Within GGA-PBEsol, Cs3RbTeHI in I4mm is found to have an average electronic part of the relative permittivity of 3.682, an orientationally averaged refractive index in the long-wavelength limit of 1.919 and an optical birefringence (extraordinary minus ordinary) of -0.014.

Na2Pt2P2S7O in Cm was studied in GGA-PBEsol, where its average electronic part of the relative permittivity equals 5.312 and its orientationally averaged refractive index in the long-wavelength limit equals 2.305.

Within GGA-PBEsol, Cs2RbAuC4N4 in Cc is found to have an average electronic part of the relative permittivity of 2.703 and an orientationally averaged refractive index in the long-wavelength limit of 1.644.

LuZn2SbSO5 in P1 was studied in r2SCAN+D3(BJ), where its average electronic part of the relative permittivity equals 4.743 and its orientationally averaged refractive index in the long-wavelength limit equals 2.178.

MgZn5TeSSe4 in Cm was studied in r2SCAN+D3(BJ), where its average electronic part of the relative permittivity equals 6.053 and its orientationally averaged refractive index in the long-wavelength limit equals 2.460.

Within r²SCAN, GaP in P4_2/mnm is found to have an average electronic part of the relative permittivity of 8.872 and an orientationally averaged refractive index in the long-wavelength limit of 2.979. Measurements on GaP (F-43m) find an electronic permittivity of 9.08 and a refractive index of 3.45 (at 560 nm).

Within GGA-PBEsol, InAl3Sb4 in I-42m (biaxial ε∥ = +2%, (100) plane) (remark: doubtful) is found to have an average electronic part of the relative permittivity of 13.45 and an orientationally averaged refractive index in the long-wavelength limit of 3.668.

Within r²SCAN, Ca5MgSSe5 in Cm is found to have an average electronic part of the relative permittivity of 5.121 and an orientationally averaged refractive index in the long-wavelength limit of 2.263.